Simulation summary

At the DFT-HSE06 level, a complex of Mn substituting for Ga and a N self-interstitial in gallium nitride (charge +1, spin 2, about Cs symmetry, nucleus: Ga with 4 N at 1.93 to 1.96 Å, 3.22 Å from the atom with the most spin, mean of 2 alike) (remark: a state with opposed spins is lower; not HSE06's ground state; the isotropic part lacks core polarization) shows a ⁶⁹Ga isotropic hyperfine coupling of 16.5 MHz and an anisotropic part (A∥ − a_iso)/2 of the ⁶⁹Ga hyperfine interaction of 1.13 MHz.

At the r²SCAN on HSE06 geometries level, a complex of Be substituting for Ga and Ti substituting for Ga in β-gallium oxide (charge +1, spin 1/2, on the Ga site with 4 O at a mean 1.84 Å and the Ga site with 6 O at a mean 2.00 Å, about Cs symmetry, nucleus: Ga with 6 O at 1.94 to 2.10 Å, 4.18 Å from the atom with the most spin, mean of 2 alike) (remark: the isotropic part lacks core polarization; in a test radical the isotropic part was over 25% off the all-electron value) shows a ⁶⁹Ga isotropic hyperfine coupling of -6.28 MHz and an anisotropic part (A∥ − a_iso)/2 of the ⁶⁹Ga hyperfine interaction of 0.19 MHz.

According to DD-PBE0 on HSE06 geometries, a complex of Mg substituting for Ga and a P vacancy in gallium phosphide (charge +1, spin 1/2, about C3v symmetry, nucleus: Ga with 3 P at 2.32 Å, with the most spin, mean of 3 alike) (remark: this charge is never the stable one; the isotropic part lacks core polarization) has a ⁶⁹Ga isotropic hyperfine coupling of 49.0 MHz and an anisotropic part (A∥ − a_iso)/2 of the ⁶⁹Ga hyperfine interaction of 30.3 MHz.

At the DD-PBE0 on HSE06 geometries level, a complex of Si substituting for As and an As vacancy in gallium arsenide (charge -1, spin 1/2, about C1 symmetry, nucleus: Ga with 4 As at 2.45 to 2.46 Å, 4.13 Å from the atom with the most spin) (remark: this charge is never the stable one; the isotropic part lacks core polarization) shows a ⁶⁹Ga isotropic hyperfine coupling of 155 MHz and an anisotropic part (A∥ − a_iso)/2 of the ⁶⁹Ga hyperfine interaction of 5.75 MHz.